Computed values

| Formula | Space group | Case | Functional | Result |
|---|---|---|---|---|
| Co3RhTe8 (cobalt rhodium telluride) | C2/m | - | r2SCAN+rVV10 | CIELAB lightness 79; CIE a* -4; yellowness (b*) 2; colour coordinate C* (CIELAB) 5 |
| La2C (lanthanum carbide) | Fd-3m | - | r2SCAN meta-GGA | mean La Bader volume 30.8 Å³; mean C Bader volume 19.6 Å³ |
| Zr4TiGa3 | Pmm2 | - | r2SCAN meta-GGA | unscreened Drude plasma energy 2.95 eV; minimum unscreened ħω_p over polarizations 1.73 eV; first (lowest) plasmon energy 16.12 eV; solar absorptivity of the opaque material 45 %; luminous transmittance of a 10 nm thick film 25 %; spectral extent of optical hyperbolicity 0.00 eV |
| BrHIPa | R3m | - | HSE06 hybrid DFT | calculated minimum direct energy gap 0.29 eV |
| Sr2Au3InGa4 intermetallic | P-4m2 | - | r2SCAN meta-GGA | E_form -0.61 eV atom⁻¹ |
| NdErSe3 (neodymium erbium selenide) | Cmcm | - | r2SCAN+rVV10 | m*_DOS (electrons) 0.60 m0; electron effective density of states (Nc) at 300 K 1.2e+19 cm⁻³; gap to the next-higher conduction band 0.71 eV; m_h 0.60 m0; density-of-states mass m_d* for holes 0.70 m0; effective density of states for holes at T = 300 K 1.5e+19 cm⁻³ |
| Sr2PbZrO6 | P21/c | - | r2SCAN meta-GGA | electron band mass 0.50 m0 |
| ordered La3PTe0.5Se1.5 | C2/m | - | r2SCAN+rVV10 | calculated SOC-corrected band gap 0.00 eV |
| Pd2AgSn8 | C2/m | - | r2SCAN meta-GGA | spectral extent of optical hyperbolicity 0.00 eV; mean imaginary part of the interband dielectric function from 800 to 2500 nm 68 |
| Zr4Ga2CN | P-3m1 | - | r2SCAN meta-GGA | compression modulus 144 GPa |
| C15 Laves phase BaRh2 | - | - | r2SCAN meta-GGA | plasma frequency 3.94 eV; rms electron group velocity at E_F 3.86 ×10⁵ m/s; ρ·λ 14.6 ×10⁻¹⁶ Ω m²; current spin polarization 32 % |
| Hf2Pd2Sn intermetallic | P4/mbm | - | r2SCAN meta-GGA | mean atoms-in-molecules (AIM) charge on Hf 1.70 e; mean atoms-in-molecules (AIM) charge on Pd -1.50 e; mean atoms-in-molecules (AIM) charge on Sn -0.38 e |
| Ca3Ga4Al4 intermetallic | Immm | - | r2SCAN meta-GGA | calculated electronic band gap 0.00 eV |
| Cs2TlScF6 (cesium thallium scandium fluoride) | Fm-3m | - | r2SCAN shifted to the HSE06 gap + SOC | threshold energy for direct absorption of 10 per micrometer 6.06 eV; α_dir(589 nm) 0.00 per μm; limiting efficiency of a 0.5-micrometre-thick solar cell based on the direct absorption spectrum 0.0 % |
| Ce2EuF4S2 | I4/mmm | Eu-151 Moessbauer spectrometry | r2SCAN meta-GGA | Eu Mössbauer shift δ (w.r.t. EuF3) -12.0 mm/s; electric quadrupole interaction parameter eQV_zz for europium -3.26 mm/s; EFG tensor eigenvalue V_zz for Eu -2.59 ×10²¹ V/m²; quadrupole asymmetry parameter for europium 0.20 |
| S5SiY2 | P21/c | - | r2SCAN shifted to the HSE06 gap | threshold energy for direct absorption of 1 per micrometer 3.55 eV; calculated offset of the absorption onset above the band gap 0.22 eV; threshold energy for direct absorption of 10 per micrometer 3.98 eV; α_dir(589 nm) 0.00 per μm; limiting efficiency of a 0.5-micrometre-thick solar cell based on the direct absorption spectrum 1.1 % |
| Fe3Na2O12P3 | C2/c | - | r2SCAN+U | B/G ratio 2.91; speed of longitudinal sound waves 6.72 km s⁻¹; sound velocity v_T (shear mode) 3.26 km s⁻¹; Debye velocity 3.67 km s⁻¹; Debye temperature (Θ_D) 491 K; amorphous limit of the lattice thermal conductivity 1.5 W m-1 K-1 |
| beta-Cl4Re | - | - | HSE06 hybrid DFT | calculated electronic band gap 2.40 eV |
| YNi2Al2 | P4/nmm | - | r2SCAN meta-GGA | volume per atom 16.2 A^3/atom |
| Nb2RhZn intermetallic | Pmmm | - | r2SCAN meta-GGA | interband imaginary permittivity ε″ at 3 eV 20; interband imaginary permittivity ε″ at 5 eV 10 |
| Cu4Zn3 intermetallic | R-3 | - | r2SCAN meta-GGA | CIELAB lightness 95; CIE a* -12; yellowness (b*) 51; colour coordinate C* (CIELAB) 52 |
| Ti3Rh2IrGa3 intermetallic | P-62m | - | r2SCAN meta-GGA | occupation n_4s per Ga atom 1.1; band center ε_4s − E_F of occupied Ga states -7.30 eV; occupation n_4p per Ga atom 2.4; band center ε_4p − E_F of occupied Ga states -3.43 eV |
| HfPt6Cu5 intermetallic | Cmmm | - | r2SCAN meta-GGA | mean Hf Bader volume 11.2 Å³; mean Pt Bader volume 17.7 Å³; mean Cu Bader volume 10.5 Å³ |
| F4Fr2H | P4/mmm | - | r2SCAN meta-GGA | volume per atom 22.5 A^3/atom |